| Crystal | Symmetry | experiment | Method | Remark | Formation energy from the elements [eV per atom] |
|---|---|---|---|---|---|
| AgIn | Pm-3m | - | PBE | - | 0.04 |
| In2GaSb3 | C2221 | - | LDA | doubtful: it includes the strain energy of another functional's geometry | -0.07 |
| HfZr3S8 | P-4m2 | - | r2SCAN | - | -1.57 |
| vacancy-ordered double perovskite Cs2WCl6 | Fm-3m | formation enthalpy -1446 kJ/mol (298 K, combustion calorimetry) | PBE | - | -1.40 |